Computed values

compound	space group	system	theory	remark	net magnetic moment μ [μB/atom]
Ni3AgN	Pm-3m	ε_biax = +3% in the (001) plane	r2SCAN+SOC	-	0.25
full-Heusler Co2MnSb	-	1.5 GPa	r2SCAN+rVV10	-	1.50
GeMoTe3	R-3	-	r2SCAN+rVV10	-	0.59
CoCuPd8	Cmmm	6 GPa	vdW-DF	-	0.39
Ni8Ga	I4/mmm	-	r2SCAN+rVV10	-	0.47
Sm2ZnIn	P4/mmm	-	r²SCAN	-	3.00
MnHfF6	R-3	on the lattice of MnTiF6	WC	-	0.62
NiPtO3	R-3	-	HSE06	-	0.00
Nb2Mn	I4/mcm	-	GGA-PBEsol	-	0.15
KOsF6	R-3m	-	r²SCAN	-	0.38
NiWO4	P2/c	-1.5% biaxial strain in the (100) plane	vdW-DF2	not the ground state	0.33
AgMnO2	C2/m	ε_biax = +2% in the (100) plane	GGA-PBEsol	not the ground state	0.98